Computed values

Cu2Ge3O8 (space group C2/m, monoclinic) by r2SCAN meta-GGA -> density-of-states mass of conduction electrons 21 m0, CB effective density of states at 300 K 2.5e+21 per cm³, gap to the next-higher conduction band in the same spin channel 0.14 eV, effective mass (holes) 5.5 m0, DOS effective mass m*_DOS (holes) 9.7 m0, Nv at 300 K 7.6e+20 per cm³
Cs4MnAs2Cl12 (space group R-3m) by r²SCAN+U+rVV10 -> density-of-states mass of conduction electrons 1.4 m0, CB effective density of states at 300 K 4.4e+19 per cm³, gap to the next-higher conduction band in the same spin channel 0.12 eV, effective mass (holes) 2.0 m0, DOS effective mass m*_DOS (holes) 3.7 m0, Nv at 300 K 1.8e+20 per cm³
BaYMgNbO6 (space group P1, triclinic) by r2SCAN meta-GGA -> density-of-states mass of conduction electrons 4.7 m0, CB effective density of states at 300 K 2.5e+20 per cm³, energy separation between the two lowest conduction bands 0.25 eV, effective mass (holes) 3.6 m0, DOS effective mass m*_DOS (holes) 4.5 m0, Nv at 300 K 2.4e+20 per cm³
Cs4Ti3S14 (space group C2/c) by r²SCAN+rVV10 -> density-of-states mass of conduction electrons 4.7 m0, CB effective density of states at 300 K 2.6e+20 per cm³, energy separation between the two lowest conduction bands 0.08 eV, effective mass (holes) 1.3 m0, DOS effective mass m*_DOS (holes) 2.9 m0, Nv at 300 K 1.2e+20 per cm³
BaBiO(AsO4) (space group P-1, triclinic) by r2SCAN meta-GGA -> density-of-states mass of conduction electrons 1.2 m0, CB effective density of states at 300 K 3.2e+19 per cm³, energy separation between the two lowest conduction bands 0.47 eV, effective mass (holes) 2.4 m0, DOS effective mass m*_DOS (holes) 3.1 m0, Nv at 300 K 1.3e+20 per cm³
BaHfGe2O7 (space group C2, monoclinic) by r2SCAN meta-GGA -> density-of-states mass of conduction electrons 0.44 m0, CB effective density of states at 300 K 7.4e+18 per cm³, energy separation between the two lowest conduction bands 1.52 eV, effective mass (holes) 2.4 m0, DOS effective mass m*_DOS (holes) 3.8 m0, Nv at 300 K 1.8e+20 per cm³
K3Pm2DyS6 (space group C2/m) by r²SCAN+rVV10 -> density-of-states mass of conduction electrons 1.4 m0, CB effective density of states at 300 K 4.1e+19 per cm³, energy separation between the two lowest conduction bands 0.45 eV, effective mass (holes) 0.92 m0, DOS effective mass m*_DOS (holes) 1.7 m0, Nv at 300 K 5.5e+19 per cm³
YZrF7 (space group P21, monoclinic) by r2SCAN meta-GGA -> density-of-states mass of conduction electrons 4.6 m0, CB effective density of states at 300 K 2.5e+20 per cm³, energy separation between the two lowest conduction bands 0.01 eV, effective mass (holes) 20 m0, DOS effective mass m*_DOS (holes) 16 m0, Nv at 300 K 1.7e+21 per cm³